DFT results

Q³ α-cristobalite SiO2(101) surface (4.9 SiOH nm⁻²), band of the symmetric C-H stretch of CH3 bonded to In (2 modes per cell) at the reacting site after the step Hf-O-H* + InMe3 → Hf-O-InMe2* + CH4 (earlier: HfCl4 binds at O-H and loses Cl as HCl, then H2O replaces the grafted group's Cl with OH, releasing HCl (three times)), computational cell 1.6 nm² in area / DFT-PBEsol (remark: not checked against measurements; noisy force constants; the product may have lower forms) / infrared intensity (per cell, field normal to the surface): 4.1 km/mol